Computed values

When a single O vacancy near where Al2O3 meets the As-terminated (001) face of GaAs (1.8 Å into the amorphous Al2O3 from interface 1, the upper As-terminated (001) face of GaAs against Al2O3, total charge +2, reaction: H in the O vacancy + H on a nearby anion → the vacancy + H2) is calculated with r2SCAN + transition-state theory with a kT/h prefactor (remark: one path at one site in one model; a carrier stays in the bands, so the reacting atoms have another charge; a lower spin state wasn't relaxed; not checked against measurements), the log₁₀ of the forward reaction rate (s⁻¹) including zero-point energy at 125 °C is 3.2, the log₁₀ of the forward reaction rate (s⁻¹) including zero-point energy at 400 °C is 7.4, the log10(k_rev/s⁻¹) with zero-point energy correction at 125 °C is -18.7 and the log10(k_rev/s⁻¹) with zero-point energy correction at 400 °C is -5.6.
We ran HSE06 on As on Si's site next to Pt on Si's site in diamond cubic Si (space group Fd-3m) (net spin 0 μB at charge +1 and 1 μB at charge 0) (remark: such values missed their lab check) and found that its Franck–Condon relaxation energy in charge state +1 after a vertical transition from charge state 0 is 0.13 eV, its Huang–Rhys S of the final charge state +1 after a vertical transition at the geometry of charge state 0 is 6.4, its energy of the effective phonon mode at charge +1, 1D configuration coordinate for the +1/0 transition is 20 meV, its Franck–Condon relaxation energy in charge state 0 after a vertical transition from charge state +1 is 0.12 eV, its Huang–Rhys S of the final charge state 0 after a vertical transition at the geometry of charge state +1 is 6.2 and its energy of the effective phonon mode at charge 0, 1D configuration coordinate for the +1/0 transition is 20 meV.
We ran r2SCAN-D4/SMD//B3LYP-D4 on the aqueous cleavage of the Si-Si bond of SiH(OH)2-SiH3 (a cluster model of silicon) by HF with H3O⁺ (3 further explicit waters, etchant at 1 mol/L, its parts already together, associative path) (remark: this method missed its lab check; in ωB97M-V/SMD it lies below a neighboring minimum, so is no barrier from that side) and found that its relative free energy of TS3 (3 H transfers, 25 °C, isolated reactants = 0) is 59.4 kJ mol⁻¹.
We ran r2SCAN on HSE06 geometries on the Bi–P complex (Bi_Ge–P_Ge) in diamond-cubic germanium (at the measured lattice, charge +1, spin 1/2, about Cs symmetry, nucleus: Ge with 3 Ge at 2.42 to 2.44 Å and 1 Bi at 2.70 Å, 4.52 Å from the atom with the most spin, mean of 2 alike) (remark: this charge is never the stable one) and found that its spin-up minus spin-down electron count in the atom's Voronoi cell is 0.094 electrons.
We ran PBE0-D3(BJ) on r2SCAN+rVV10 geometries on the reaction Ge-S + H2S → Ge-SH + H-S of one molecule with one Ge-S bond in non-crystalline GeS2 (minimum over the sampled bonds of this type) (remark: the same calculation in r2SCAN+rVV10 missed its lab check on reaction energies; a learned potential made the glass; the attacked bond doesn't fully break) and found that its ΔEr with respect to the isolated gas molecule and the empty glass host (exothermic if < 0) is -1.04 eV.
We ran RPBE on rescaled r2SCAN geometries on a freestanding 1.6-nm-thick (110)-oriented thin film of Ta2Si (ditantalum silicide) (space group I4/mcm) (15 atomic layers thick, terminated on each side by Ta 0.75 Å above the next Si plane before relaxation, current in the [001] direction at 300 K) (remark: not checked against measurements) and found that its width-normalised Sharvin conductance GSh/W is 12.8 G₀/nm, its area-specific ballistic conductance G_bal/A is 0.617 ×10¹⁵ S/m², its ballistic conductance per area normalized to the bulk value is 1.24 and its σ/σ_bulk (same constant τ) is 1.08.
We ran PBEsol on interstitial O at the (211) twin boundary in C11b WSi2 (area per solute atom of 0.85 nm²) (remark: not checked against measurements) and found that its ground-state-site segregation energy from an interstitial site in bulk WSi2 (negative if energetically favourable) is -2.02 eV.
When SiCl4 on Ru/Si-terminated RuSi(110) (CsCl type) with 12.3 O/nm² precoverage (simulation cell of 0.97 nm² in the surface plane) is calculated with rev-vdW-DF2 (remark: the surface itself rearranges; the layer rearranges into a lower form than its reference; an adsorbed state may be short-lived; the layer has a lower arrangement that the search missed; the search may have missed a lower arrangement of the layer; may include a further rebuilding of the surface), the largest Cl-Si bond length inside the adsorbate is 2.04 angstrom.
We ran rev-vdW-DF2 with HSE06 band edges on Mg-site Ni in ordered Mg0.75Cd0.25Te (space group P-43m) (ordered alloy, chemical potentials referenced to the elemental phases) (remark: not checked against measurements) and found that its E_form (EF at midgap) is 2.71 eV and its q minimizing the formation energy E_f(q) at EF = Eg/2 above the VBM is 0.00 e.
We ran HSE06 on Li on Zn's site next to N on O's site in InGaZnO4 (space group P2/m) (with its cations ordered, on the O site with 2 Ga + 2 Zn neighbours at a mean 2.03 Å, net spin 1 μB at charge +1 and 0 μB at charge 0) (remark: one charge is never the lowest (negative U); such barriers missed their lab check, and real ones can be far lower) and found that its classical barrier for electron capture at charge state +1 (configuration-coordinate diagram) is 0.00 eV, its Marcus barrier for electron capture in charge state +1 is 0.00 eV and its activation barrier for capture of a hole at charge 0, Marcus model is 0.01 eV.
We ran HSE06 on r2SCAN geometries on ZnO (P63mc) with Mo on 6.25% of the Zn sites (2.6×10²¹ cm⁻³) (periodic array of neutral dopants, at the undoped r2SCAN lattice, site symmetry m, no spin-orbit coupling) (remark: this method missed its lab check; another form is close in energy, and other methods may prefer it) and found that its electron optical mass is 0.603 m0 and its unscreened Drude plasma energy is 2.46 eV.
We ran RPBE on Pd diffusion along the coincidence interface between Rh (111) and the Al-terminated (0001) face of α-Al2O3 (lattices matched 3:1 by surface cells, in-plane rotation 30°, Al2O3 lattice strained to fit by -2.2% and -2.2%) (remark: the same calculation in r2SCAN missed its lab check; an idealized interface; the cell's two interfaces act on each other across the thin layer) and found that its energy change on segregation from the lowest-energy site in bulk Rh (negative if energetically favourable) is -0.21 eV.